Calculated properties

According to r2SCAN on HSE06 geometries, Ir substituting for Zn (IrZn) in B4 ZnO (charge +1, spin 1, about Cs symmetry, nucleus: O with 4 Zn at 1.95 to 1.97 Å, 4.97 Å from the atom with the most spin, mean of 2 alike) has a quadrupole coupling eQVzz/h of ¹⁷O of -0.45 MHz and a net spin on the atom (in its Voronoi cell) of 0.007 electrons.